Calculated properties

porous organosilicate glass (SiCOH) with two methyl groups to three Si (modelled as Si27C18O45H54), reaction Si-CH3 + HBr → Si-Br + CH4 of one molecule with one Si-CH3 bond, at one 1.84 Å bond picked for a low product, with the attacked Si bonded to 3 O and 1 C, and the leaving C to 3 H and 1 Si at angles of 110°, 111° and 111° to the bond, in the product by r2SCAN+rVV10 (remark: the glass is a bond-switching model) -> distance from the attacked Si to the molecule's Br 2.22 Å